Calculated properties

cubic KPF6 (Fm-3m, no. 225) | optB88-vdW | calculated bandgap energy: 7.1 eV
orthorhombic K2NaLiSSe (Pmm2, no. 25), +1% biaxial strain in the (100) plane | DFT-PBEsol | calculated bandgap energy: 2.4 eV
orthorhombic Co6Zn3SiGe2 (Cmmm, no. 65) | HISS | calculated bandgap energy: 0.0 eV
rhombohedral sodium silver indium chloride NaAg2InCl6 (R3, no. 146), -4.5% biaxial strain in the (0001) plane, other dimensions held | DFT-r2SCAN | calculated bandgap energy: 2.5 eV
monoclinic ordered CuBr1.5Cl0.5 (Pm, no. 6), on the lattice of Ag2Br3Cl | PBEsol+DMFT (remark: doubtful: the run may have ended in a false, metastable or unconverged electronic or spin state) | calculated bandgap energy: 0.0 eV
orthorhombic intermetallic BaAg2Sn2 (Fmmm, no. 69) | DFT-HSE06 | calculated bandgap energy: 0.0 eV
hexagonal intermetallic Ti2TaCu6 (P6/mmm, no. 191) | DFT-HSE06 | calculated bandgap energy: 0.0 eV
trigonal rubidium silver telluride RbAg3Te2 (P-3m1, no. 164), +1.6% biaxial strain in the (0001) plane, other dimensions held | rMS-RPBEl | calculated bandgap energy: 2.3 eV